Compound & Symmetry & Theory & Result \\
\hline
potassium zinc cobalt hydride K$_2$ZnCoH$_6$ & P$\bar{3}$m1, #164 & rev-vdW-DF2+SOC & magnetic moment 0.06 μB per atom \\
TaZrAl$_4$ intermetallic & F$\bar{4}$3m, #216 & PBEsol & reflectance at 589 nm 52.51 %; refractive index at 589 nm 3.973; extinction coefficient at 589 nm 2.955; refractive index at 193 nm 1.374; extinction coefficient at 193 nm 2.617 \\